DFT results

Task: estimate the r2SCAN result for the (100) surface of kyanite-type Al2GeO5 [P-1] (ending in O (out of AlO2) over AlO (out of AlO2) and O, from the bulk band edges).
Answer: electron affinity 3.58 eV

Task: estimate the HSE06 result for SRO (110) [Cm] (top layer Sr, then O and 2 O, from the bulk band edges).
Answer: electron affinity 3.64 eV